Simulation summary

HSE06@PBE predicts that WSeTe (P-6m2, #187) has a calculated band-gap energy of 1.14 eV.

DFT-PBEsol predicts that ordered Hf0.5Zr0.5O2 (Cmmm, #65) has an average volume per atom of 12.5 Å³ per atom.

DFT-PBEsol gives GaScO3 (R3c, #161) an a-axis length of 5.174 Å, a lattice parameter c of 13.74 Å, a crystal density of 5.089 g/cc, an average nearest-neighbor distance ⟨dNN⟩ of 1.960 Å, a minimum first-shell coordination distance d_min of Ga of 1.935 Å and a distance from gallium to the furthest atom in its first coordination sphere of 2.107 Å.

DFT (LDA) predicts that SnPbCs2I6 (P4/m, #83) has a hole effective mass (harmonic mean over directions) of 0.098 m0, a Hill shear modulus of 7.05 GPa, a Young's modulus E in the Hill approximation of 19.02 GPa, a C11 of 26.15 GPa and a C12 of 19.83 GPa.

MACE-MPA-0 (machine-learned potential) predicts that Ge4HfSnO8 (P2/m, #10) (remark: doubtful: it relaxed to a cell whose proportions differ from the given one's by over 8%) has an average volume per atom of 15.6 Å³ per atom.

DFT-PBEsol predicts that SnIn3Cu2 (Amm2, #38) has an average volume per atom of 20.3 Å³ per atom.

LAK predicts that CuCo (R-3m, #166) has a net spin moment of 0.91 μ_B/atom.

r2SCAN+D3(BJ)-ATM gives GaIn3As3Sb (Amm2, #38) a bulk modulus K of 56 GPa.

revPBE predicts that TaNbCN (P3m1) (-2.4% biaxial strain in the (10-10) plane) has an average volume per atom of 13.7 Å³ per atom.

SCAN predicts that Sn3MgO4 (P4mm, #99) (pressure: 0.5 GPa) has a hole effective mass (harmonic mean over directions) of 0.946 m0.

optB88-vdW gives RuZrSr2O6 (I4/m, #87) (remark: doubtful: it includes the strain energy of another functional's geometry) an E_f of -2.89 eV atom⁻¹.

DFT-PBE gives ordered Ta0.8Nb0.2C (R-3m, #166) an E_f of -0.64 eV atom⁻¹.